Q: What does PBEsol+DMFT give for CrAg3Se4 (space group P-43m)?
A: The largest lasting moment of a d shell in the paramagnet is 1.725 μB and the largest instantaneous moment of a d shell is 2.491 μB.

Q: What does PBEsol+DMFT give for hexagonal Zr$_6$RuInSi (space group P-6, no. 174)?
A: The largest lasting moment of a d shell in the paramagnet is 0.032 μB, the largest instantaneous moment of a d shell is 1.498 μB and the mass enhancement of the quasiparticles is 1.010.

Q: What does PBEsol+DMFT give for the (101) surface of tetragonal Fe$_8$N (space group I4/mmm, no. 139) (8.3 Å thick film)?
A: The largest lasting moment of a d shell in the paramagnet is 2.645 μB and the largest instantaneous moment of a d shell is 2.831 μB.

Task: estimate the PBEsol+DMFT result for the (11-20) surface of rhombohedral RbCrSe$_2$ (space group R-3m, no. 166) (7.6 Å thick film).
Answer: largest lasting moment of a d shell in the paramagnet 3.269 μB and largest instantaneous moment of a d shell 3.459 μB